First-principles data

* WMoB (space group P3m1): DFT (r2SCAN) intrinsic resistivity at 300 K 11.9 micro-ohm cm
* Nb (space group Im-3m): DFT-PBE compression modulus 170 GPa; vs experimental value: bulk modulus 171.8 GPa (bcc, single crystal)